## CdSnO₃ (space group #11)
DFT (PBEsol) results
elastic Debye temperature θD: 308.7 K

## CsCuCdS2 (space group Cmme)
DFT (PBEsol) results
elastic Debye temperature θD: 158.8 K